DFT results

CH2 adsorbed on α-cristobalite SiO2(101) with 4.9 single silanols per nm² (coverage 0.61 per nm², intact) was studied in HSE06-D3//r2SCAN+rVV10 (remark: the same calculation in r2SCAN+rVV10 missed its lab check; at best metastable, as a reacted form is lower in r2SCAN+rVV10), where its adsorption energy E$_{ads}$ (negative = exothermic) equals -0.67 eV.